DFT results

Task: estimate the r2SCAN on HSE06 geometries result for Zn on the Y site (ZnY) in cubic yttrium oxide (charge +1, spin 1, on the Y site with 6 O at a mean 2.28 Å, about C2 symmetry, nucleus: O with 1 Zn at 2.17 Å and 3 Y at 2.32 to 2.38 Å, 2.94 Å from the atom with the most spin, mean of 2 alike) (remark: a lower, rearranged state exists).
Answer: quadrupole coupling eQVzz/h of ¹⁷O -3.60 MHz and net spin on the atom (in its Voronoi cell) 0.103 electrons

Q: What does optB86b-vdW on r2SCAN geometries give for Ag on the Al site (AgAl) in AlTi2N (space group P6_3/mmc) (remark: not checked against measurements)?
A: The solution energy (against bulk Ag and bulk Al) is 1.05 eV.

Task: estimate the HSE06 on r2SCAN geometries result for an O atom (bonded to 4 In; 3.53 Å from the defect) at interstitial H (charge +1; as a hydroxyl; nearest metals Zn at 2.4 Å, In at 2.7 Å, In at 2.8 Å, In at 3.0 Å and In at 3.5 Å) in amorphous In-Zn-O with In:Zn = 5:1 (remark: such values missed their lab check; a learned potential made the glass).
Answer: quadrupole coupling C_Q of ¹⁷O 3.64 MHz

Task: estimate the r2SCAN on HSE06 geometries result for the Li-Mn pair (LiGa–MnGa) in wurtzite gallium nitride (space group P6_3mc) (charge +1, spin 1/2, about Cs symmetry, nucleus: Ga with 4 N at 1.93 to 1.95 Å, 5.19 Å from the atom with the most spin) (remark: the ground state is unsure; may not be the lowest state of this charge; may be spin-contaminated; the isotropic part lacks core polarization; in a test radical the isotropic part was over 25% off the all-electron value).
Answer: isotropic ⁶⁹Ga hyperfine coupling a 97.6 MHz and axial ⁶⁹Ga hyperfine coupling b (A∥ = a + 2b) -1.11 MHz

Task: estimate the harmonic transition-state theory on RPBE//rev-vdW-DF2 result for the reaction CH3C(CH2)CH3* → CH3C(CH)CH3* + H* on Al-terminated D023-ZrAl3(110).
Answer: log10 of the forward rate constant in s⁻¹ (200 °C) -2.0, log10 of the forward rate constant in s⁻¹ (300 °C) 0.6, log10 of the forward rate constant in s⁻¹ (400 °C) 2.5, log10 of the backward rate constant in s⁻¹ (300 °C, per site at unit coverages) -1.2 and log10 of the reaction probability per collision from the gas (300 °C) -16.5

Task: estimate the r2SCAN+rVV10//rev-vdW-DF2 result for the reaction Ir(MeCp)(chd)* + O* → Ir(MeCp)* + cyclo[CH(O)CHCH2CH2CHCH]* on Ir(100) (chd: 1,3-cyclohexadiene) (remark: this method puts whole depositions too far uphill; an adsorbate's ring lies on the surface, and has nearly left its metal).
Answer: reaction energy (each species adsorbed separately) -0.89 eV

Task: estimate the HSE06 result for the Sc-vacancy pair (ScHf–VO) in ferroelectric orthorhombic hafnium oxide (charge +2, spin 1/2, on the O site with 3 Hf at a mean 2.10 Å, about C1 symmetry, nucleus: O with 4 Hf at 2.14 to 2.21 Å, 2.69 Å from the atom with the most spin) (remark: the electron may be partly the host's own).
Answer: principal ¹⁷O hyperfine value (smallest in size) 1.30 MHz, principal ¹⁷O hyperfine value (middle in size) 1.33 MHz, principal ¹⁷O hyperfine value (largest in size) -10.9 MHz and core-polarization part of the isotropic ¹⁷O hyperfine coupling 3.09 MHz

Q: What does HSE06 on r2SCAN geometries give for an O atom (bonded to 4 In; 3.50 Å from the defect) at interstitial H (charge -1; as H on metal; nearest metals In at 1.9 Å, In at 2.2 Å, Ga at 2.9 Å, Zn at 2.9 Å and In at 3.1 Å) in a-InGaZnO (In:Ga:Zn = 10:1:1) (remark: such values missed their lab check; a learned potential made the glass; usually not the lowest form at this charge; the sign means little, as η is near 1)?
A: The quadrupole coupling C_Q of ¹⁷O is 2.41 MHz.